Computed values

## Al5P4As (space group I-4), at 1.5 GPa
DFT (LDA) results
calculated energy gap: 1.36 eV

## Zr$_2$VZn (space group No. 123)
HISS+SOC results
calculated energy gap: 0.00 eV

## inverse spinel magnesium orthostannate (space group No. 74)
DFT-HSE06 results
calculated energy gap: 4.48 eV

## bismuth(III) sulfide (Bi$_2$S$_3$) (space group No. 14)
r2SCAN+D3(BJ)-ATM+SOC results
calculated energy gap: 0.52 eV
experiment: Bi2S3 (orthorhombic, Pnma): band gap = 1.3 eV

## BaScSe$_2$F (space group No. 123)
DFT-r2SCAN results
calculated energy gap: 1.30 eV

## Cs2ThBr5I (space group I4mm, #107), uniaxial [100] strain of +1.6%, laterally clamped
DFT-HSE06 results
calculated energy gap: 4.87 eV

## SiC$_3$O$_8$ (space group No. 5)
DD-RSH-CAM results
calculated energy gap: 11.64 eV

## Cs$_2$NaLiZn$_2$O$_4$ (space group No. 8)
PBEsol+D3(BJ) results
calculated energy gap: 1.89 eV